Calculations on Pt6Pd5Fe (Cmmm) with r2SCAN meta-GGA yield a formation energy from the elements of -0.13 eV atom⁻¹.
With r2SCAN meta-GGA, we obtain for HfGd2O5 (C2/c) an absolute value of eQV_zz/h at the hafnium nucleus of 1524 MHz and a highest NQR transition frequency for Hf of 310 MHz.
Calculations on Sc2TmK3O6 (C2/m) with HSE06 hybrid DFT (remark: 4f levels left out) yield a calculated energy gap of 5.44 eV.
With r2SCAN meta-GGA, we obtain for AgNiSb2 (P-3m1) an average Ni Bader charge of -0.23 e, an average Ag Bader charge of -0.01 e and an average Sb Bader charge of 0.12 e.
Calculations on CrMn2SbO6 (P2_1/c) with r²SCAN+U yield a ⟨V_Bader⟩(Mn) of 9.8 Å^3, a ⟨V_Bader⟩(Cr) of 7.7 Å^3, a ⟨V_Bader⟩(Sb) of 8.7 Å^3 and a ⟨V_Bader⟩(O) of 11.7 Å^3.
With r2SCAN meta-GGA, we obtain for Ga2Ca3As4 (C2/c) a mean atomic volume of 24.3 Å^3/atom.
With r2SCAN meta-GGA, we obtain for CoGeAs (P2_1/c) a compression modulus of 130 GPa.
With r2SCAN meta-GGA, we obtain for ZrRhBa2O6 (Fm-3m) an average Ba Bader charge of 1.58 e, an average Rh Bader charge of 1.64 e, an average Zr Bader charge of 2.58 e and an average O Bader charge of -1.23 e.